DFT results

* chalcopyrite silver indium selenide in I4̄2d, Zn_Ag, sublattice concentration 1/8: r2SCAN meta-GGA a 6.113 angstrom, lattice constant c 12.01 angstrom, doped-site bond distance d_avg, averaged over the 4 nearest neighbours 2.508 angstrom, volumetric strain based on volume per atom -0.124 %